Calculated properties

Within r²SCAN, Na2Au3Sn5 (Cmc21) is found to have a net magnetization of 0.00 μB/atom.

Within r²SCAN+rVV10, Na2HgPb (Cmcm) is found to have a mass per unit volume of 6.75 g/cm3, a formation energy with respect to competing phases of 27 meV/atom, an atomization energy per atom of 1.75 eV atom⁻¹ and a D(EF) of 0.25 per eV per atom.

η-W3Fe3N(100) was studied in r²SCAN, where its specific surface energy equals 2.90 J/m^2.

La2SiO5 (P21/c) was studied in r²SCAN, where its volume equals 14.7 Å³/atom.

silicon(IV) sulfide (SiS2) (P21/c) was studied in r²SCAN+rVV10, where its lowest optical phonon frequency at Γ equals 83 cm-1, its highest phonon frequency at Γ with the non-analytical term correction equals 623 cm-1 and its out-of-plane static dielectric constant equals 4.11.

ScRhH3 (Cmcm) was studied in r²SCAN, where its Drude plasma frequency calculated with r2SCAN equals 3.84 eV, its ρ(300 K) for 8 nm × 8 nm wire from r2SCAN equals 5.2 μΩ·cm, its Ziman resistivity ρe-ph at T = 77 K (r²SCAN) equals 0.91 μΩ·cm, its Drude relaxation time at 300 K (r2SCAN) equals 39.6 fs, its phonon-limited TCR at 300 K equals 0.492 % per K and its maximum-to-minimum directional resistivity ratio from the r²SCAN functional equals 79.28.

Rh2HfSi(021) (Cmcm) was studied in r²SCAN, where its vacuum work function equals 4.15 eV.

Mn3Co4Ga(114) (I4/mmm) was studied in r²SCAN, where its specific surface energy equals 2.25 J/m^2.

Within r²SCAN, Ba2CdAs2(130) (Cmc21) is found to have an ionization energy of 3.24 eV.

AuAlSe2 (I-42d) was studied in HSE06 with spin-orbit coupling where it matters, over all directions, where its me* equals 0.12 m₀.

CdInPSe (R3m) was studied in Boltzmann equation in r²SCAN, where its r2SCAN BTE coherent share of κ_lat at 300 K equals 0.48 %, its max-to-min anisotropy ratio of the phonon thermal conductivity at 300 K from r²SCAN BTE calculations equals 1.13, its smallest principal value of the lattice thermal conductivity tensor at 300 K from the Boltzmann transport equation with r²SCAN equals 9.82 W/mK, its mean ratio of phonon line width to phonon frequency at 300 K (DFT-BTE, r2SCAN) equals 1.43 % and its average κL at 300 K (BTE, r2SCAN) equals 10.66 W/mK.

Within r²SCAN, hafnium monosilicide (HfSi) (Cmcm) is found to have a shear modulus G of 102 GPa and a tensile modulus of 254 GPa.